| Compound | Case | Theory | Mean number of surface anchoring bonds [per molecule] | Average S(molecule)–Ir(surface) bond distance [Å] |
|---|---|---|---|---|
| clean iridium (111) surface | ordered monolayer of the thiol C6H6S (R-SH → RS* + ½ H2, R = phenyl), molecular coverage 5.24 nm⁻², 2 per periodic cell | rev-vdW-DF2 | 3 | 2.41 |